Q: What does PBEsol give for Mo1 Na2 O4 V1 in #12 (remark: doubtful)?
A: The formation enthalpy is -1.92 eV atom⁻¹.

Q: What does PBE give for Mn6 Si6 Zr1 in #191?
A: The formation enthalpy is -0.49 eV atom⁻¹.

Q: What does PBE+U give for Fe2 Mg2 O7 Si1 in #113?
A: The formation enthalpy is -2.36 eV atom⁻¹.

Task: estimate the PBEsol result for C3 Ge3 Hf2 Si4 in #156.
Answer: formation enthalpy 0.08 eV atom⁻¹

Task: estimate the SevenNet-l3i5 (machine-learned potential) result for Al1 Mo1 Ti1 W1 in #216.
Answer: formation enthalpy -0.23 eV atom⁻¹

Q: What does SevenNet-0 (machine-learned potential) give for Ca2 F6 Pb1 in #164?
A: The formation enthalpy is -3.37 eV atom⁻¹.

Task: estimate the PBEsol result for MnFeCo2Ni4 in Pmm2 (remark: doubtful: it includes the strain energy of another functional's geometry).
Answer: formation enthalpy -0.02 eV atom⁻¹

Task: estimate the r2SCAN result for Mg2 Mn1 Se3 in #12 (remark: doubtful: it includes the strain energy of another functional's geometry).
Answer: formation enthalpy -1.27 eV atom⁻¹